DFT results

crystal; symmetry; case; functional; remark; result
ZrTeS₂; Pm; -; r2SCAN+D3(BJ); -; volume 23.5 Å³/atom
La₆SiP₂S₃; C2/m; neutral P monovacancy, 36-atom simulation cell; DFT (r2SCAN); -; density of states within about 0.4 eV of the Fermi energy 0.396 states/eV per atom
Y₃AlN; Pm-3m; Sn substituting for Al, 1 of 8 replaced; DFT (PBEsol); -; energy of substitution -1.06 eV
Ni2SnSb; P-6m2; neutral Ni vacancy, 32-atom cell, from the pure elements; mBEEF; doubtful: it includes the strain energy of another functional's geometry; defect formation energy 1.15 eV
NiAuAgIn2; P3m1; neutral Ag-on-Au antisite, 30-atom cell, from the pure elements; PET-OMat-S (machine-learned potential); -; defect formation energy 0.31 eV
Sc₄ZrTaCo₆; I4/mmm; -; DFT-LDA; -; "density of states within about 0.4 eV of the Fermi energy 0.887 states/eV per atom; near-EF spin polarization 2.52 %; largest single-site spin moment (m_max) 0.340 Bohr magnetons"
CsCuF₃ (100) surface; P4/mbm; slab thickness = 6.4 Å; DFT (r2SCAN); -; valence band maximum below the vacuum level 6.33 eV
La₅NiTe₂; Pbam; -; DFT (r2SCAN); -; volume 30.9 Å³/atom